Calculated properties

[LAK on r2SCAN geometries] lead-doped 4H-SiC (P6_3mc) containing 3.0×10²¹ cm⁻³ of substitutional Pb_C (6.25% of that sublattice), ordered array of neutral impurities on hexagonal (h) sites, 4 nearest-neighbor Si, pure host's r2SCAN lattice, local symmetry 3m, spin-orbit coupling neglected (remark: not checked against measurements; the structure may be peculiar to so small a cell; another form is close in energy, and other methods may prefer it; the doped cell is a semimetal): calculated mean energy of the fourth-lowest impurity band in the gap (above the valence band edge) = 2.91 eV, calculated bottom of the fourth-lowest impurity band in the gap (above the valence band edge) = 2.53 eV, calculated top of the fourth-lowest impurity band in the gap (above the valence band edge) = 3.50 eV, filling of the fourth-lowest impurity band in the gap = 19 %, share on Pb of the fourth-lowest impurity band in the gap = 35 %, share on Pb's neighbors of the fourth-lowest impurity band in the gap = 24 %